Simulation summary

Formula, Case, Method, Remark, "ΔE_FS of an interstitial solute, bulk MoSi2 site to SiC fracture surface (negative if bound) [eV]"
interstitial B at the tetragonal MoSi2(110)/Si-terminated 3C-SiC(111) coincidence interface, "0.71 nm² of interface per solute atom, surface cell ratio 4:9, relative rotation 0.1°, residual SiC strain -2% / -2.3%", DFT (r2SCAN), "not checked against measurements; an idealized interface, with no sites tried inside the SiC; a lower, rearranged form isn't counted; includes a transfer of charge that parted faces wouldn't have", -2.79